We ran PBE on the (110) surface of bcc W (film thickness 6.7 Å) and found that its surface energy γ is 3.41 J m⁻². Measurements on W (Im-3m) find a mean surface energy of 2.8 J/m² (solid-vapor surface).